First-principles data

Compound & Symmetry & Case & experiment & Theory & Remark & Result \\
\hline
ordered BaZr0.5Ti0.5N2 & I-4, no. 82 & - & - & PET-OMAD-S (machine-learned potential) & - & volume 18 Å³ per atom \\
IrCrTa2 & P4/mmm, no. 123 & 8 GPa & - & HSEsol & - & volume 15 Å³ per atom \\
Sc2S3 & P21/m, no. 11 & - & - & r2SCAN & without LO-TO splitting & ω_max(Γ) 386 1/cm \\
CdAg2SiTe4 & I-42m, no. 121 & with the lattice vectors of Ag2ZnSiTe4 & - & r2SCAN & without LO-TO splitting & ω_max(Γ) 372 1/cm \\
In4NPAs2 & P3m1, no. 156 & - & - & LDA & doubtful: it includes the strain energy of another functional's geometry & enthalpy of formation -0.1 eV atom⁻¹ \\
ilmenite-type NbLiO3 & - & ε_biax = -0.5% in the (0001) plane & unstrained NbLiO3 (trigonal, R3c): band gap = 4.0 eV & HSE06 & - & calculated band gap 5.5 eV \\
half-Heusler PtMgSb & - & ε_biax = +1% in the (110) plane & - & HSE06 & without LO-TO splitting & ω_max(Γ) 239 1/cm \\
InRh3 & P63/mmc, no. 194 & - & - & r2SCAN+SOC & - & electronic DOS in a window of about ±0.2 eV centered on the Fermi energy 0.709 states/eV per atom \\
Sn2CdPbSe4 & P2/m, no. 10 & -1.5% uniaxial deformation along [100] & - & r2SCAN & - & cell length a 7.192 angstrom; b 4.250 angstrom; lattice constant c 7.392 angstrom; volumetric mass density 6.803 g/cm^3; ⟨dNN⟩ 2.946 angstrom; distance from tin to the closest atom in its first coordination shell 2.941 angstrom \\
AuCuTe2 & P3m1, no. 156 & - & - & revTPSS & - & enthalpy of formation 0.2 eV atom⁻¹ \\
NbTa2AsN2 & Amm2, no. 38 & - & - & HSE06 & - & bulk modulus B0 281 GPa \\
FeInCaF6 & P3m1, no. 156 & - & - & PBEsol & doubtful: the gap is so narrow that the bands may be crossed or inverted & calculated band gap 0.1 eV \\
CdCa2IBr5 & Cm, no. 8 & - & - & SevenNet-l3i5+D3(BJ) (machine-learned potential) & - & bulk modulus B0 15 GPa \\
B3 BeS & - & ε_biax = -3% in the (001) plane & - & r2SCAN & - & elastic strain energy 15.64 meV per atom; ⟨σ∥⟩ (tension positive) -5.944 GPa \\
AgV4GaC2 & P-6m2 & - & - & HSE06 & - & enthalpy of formation -0.5 eV atom⁻¹ \\
rock-salt PbSe & - & +4.5% [110]/[001] shear strain & - & r2SCAN+rVV10 & - & elastic strain energy 3.277 meV per atom; shear stress σs 0.806 GPa \\